First-principles data

## LaLu3O4F4 [Imm2]
r²SCAN+D3(BJ)-ATM results
calculated direct gap E<sub>g</sub>,dir: 3.068 eV

## Sr2PtPd [Fm-3m], on the lattice of Ca2PtPd
GGA-PBEsol results
remark: doubtful
average band velocity magnitude at E<sub>F</sub>: 3.299 10⁵ m/s

## Co<sub>8</sub>N [Fm-3m]
PBEsol+DMFT results
largest long-lived d-shell local moment in the paramagnetic state: 1.295 μ_B
maximum instantaneous local moment of a d shell: 1.782 μ_B
ratio of the quasiparticle effective mass to the band mass: 2.586

## YBiO<sub>4</sub> [P2/c]
DFT-LDA results
average electron effective mass: 0.34 m_0

## MoN [P6<sub>3</sub>/mmc], pressure: 4.5 GPa
r²SCAN results
relative volume change: -1.180 %

## BaInN [P4/nmm]
HSE results
near-Fermi-level density of states (DOS, window half-width ≈ 0.2 eV): 0.204 states/eV per atom
G<sub>H</sub>: 25.19 GPa
Young's modulus (Voigt–Reuss–Hill average): 64.89 GPa
second-order elastic constant C<sub>11</sub>: 71.46 GPa
second-order elastic constant C<sub>12</sub>: 32.41 GPa
second-order elastic constant C<sub>13</sub>: 33.70 GPa

## BaAg<sub>2</sub>Sn<sub>2</sub> [Fmmm]
GGA-PBEsol results
near-Fermi-level density of states (DOS, window half-width ≈ 0.4 eV): 0.388 states/eV per atom

## ordered Sr<sub>0.5</sub>Ca<sub>0.5</sub>O<sub>2</sub> [C2], -1.5% isotropic strain within the (001) plane
HSE results
volume per atom: 13.8 Å^3/atom

## Ni3CuSi2 [P6/mmm]
MACE-MPA-0 (machine-learned potential) results
G<sub>H</sub>: 74.89 GPa
Young's modulus (Voigt–Reuss–Hill average): 192.5 GPa
second-order elastic constant C<sub>11</sub>: 237.5 GPa
second-order elastic constant C<sub>12</sub>: 91.85 GPa
second-order elastic constant C<sub>13</sub>: 90.77 GPa
second-order elastic constant C<sub>33</sub>: 336.0 GPa

## ordered MgS<sub>0.25</sub>Se<sub>0.75</sub> [Pm-3m], uniaxial [110] strain of -0.8%
GGA-PBEsol results
remark: doubtful: the k-mesh, or the interpolation on it, may be too coarse
κ<sub>l</sub>,avg (300 K): 7.951 W m-1 K-1
mean κ<sub>lat</sub> of the monoisotopic crystal at T = 300 K: 8.101 W m-1 K-1

## Ga3BNAs3 [Amm2]
PET-MAD-S 1.6 (machine-learned potential) results
remark: without LO-TO splitting
top zone-centre optical mode: 656 cm-1

## ZnCrF<sub>6</sub> [R-3], uniaxial [0001] strain of +2.4%
r²SCAN results
net spin moment: 0.25 μ_B/atom

## BaCaGe<sub>4</sub>S<sub>10</sub> [P1]
r²SCAN results
remark: doubtful
one-third of the trace of the high-frequency dielectric tensor: 7.292
zero-frequency electronic refractive index (directional average): 2.700

## InGa<sub>2</sub>AlP<sub>4</sub> [P-42m], -0.5% isotropic strain within the (001) plane
r²SCAN results
ε<sub>⊥</sub> (normal to the (001) plane): 0.454 %

## SnZnSeTe [Pm]
HSE results
calculated direct gap E<sub>g</sub>,dir: 0.473 eV

## SrPdSb [P63/mmc]
HSE results
remark: doubtful: it includes the strain energy of another functional's geometry
formation energy: -1.05 eV atom⁻¹